Simulation summary

tetragonal Sc5Mg4Ag in P4/mmm, #123 by r²SCAN => absorption of a small sphere in water (400 to 700 nm) 25 μm²/μm³, absorption of a small sphere in water (700 to 1350 nm) 7.6 μm²/μm³
orthorhombic ScNbIr2Sb2 in Pmn2_1, #31 by GW (G0W0 from r2SCAN) => calculated band gap 0.72 eV